Computed values

[r2SCAN] Al₁₆Mo₈ScLa₃ in I4/mmm, tetragonal: E_f = -0.34 eV/atom
[the study of doping limits (r²SCAN, against HSE06's band edges)] K3TaNb2O9 in Cmm2: n-type doping limit below the CBM = -1.31 eV
[the study of a defect in DD-RSH-CAM (on r²SCAN+rVV10's structures)] Cd₂Cs₂AsBr₃ in P4̄m2, tetragonal, missing Br atom: donor ionisation energy EC − ED calculated with DD-RSH-CAM = 0.80 eV, defect acceptor level above the VBM (DD-RSH-CAM) = 1.88 eV, DD-RSH-CAM depth of the deepest anion vacancy defect level, measured from the nearer of the VBM and CBM = 0.80 eV
[r2SCAN] Nb₃Ge in P4₂/n, tetragonal: shear modulus μ = 69 GPa, E-modulus = 185 GPa
[r²SCAN+rVV10] CoSbTe2 in Immm: cell volume per atom = 25.0 A^3/atom
[r2SCAN] NdAsO4 in P21/c: E_f = -2.56 eV/atom
[HSE06] Sc₈V₇O₃₂N in I4̄2m, tetragonal: ρ = 3.76 g/cm3, energy above the lowest-energy combination of other phases = 42 meV/atom
[HSE06] GaScGd₂O₆ in P2₁/c, monoclinic: computed E_gap = 6.39 eV